Computed values

compound & case & method & remark & quadrupole coupling C_Q of ¹¹⁵In [MHz] \\
\hline
amorphous InGaZnO$_{4}$ with a low mass density of 5.53 g cm⁻³ & In atom (bonded to 5 O; 3.99 Å from the defect) at an O vacancy (charge 0; the missing O was bonded to 1 In, 1 Ga and 2 Zn; nearest metals In at 1.9 Å, Zn at 2.0 Å, Zn at 2.2 Å, Ga at 2.3 Å and Zn at 3.6 Å) & LAK on r²SCAN geometries & such values missed their lab check, which had only other elements; a learned potential made the glass & 86 \\